When a film of Ta(100) [Im-3m] on CaF2(111) [Fm-3m], coincidence cell 2 is calculated with r²SCAN+rVV10, the shortest interatomic distance across the interface is 2.24 angstrom and the dipole-induced potential shift at the interface is 2.04 eV.